First-principles data

LAK on r2SCAN geometries run on amorphous InGaZnO4 quenched at 270 K/ps, O atom (bonded to 1 In, 1 Ga and 2 Zn; 3.57 Å from the defect) at interstitial H (charge -1; as a hydroxyl; nearest metals Ga at 2.3 Å, Ga at 2.3 Å, Zn at 2.4 Å, Zn at 2.5 Å and In at 3.2 Å) (remark: such values missed their lab check; a learned potential made the glass; metals trap two of the electrons, and in HSE06 such forms are almost never as stable as charge +1; includes a lasting rearrangement of the glass) finished: ¹⁷O C_Q = 1.43 MHz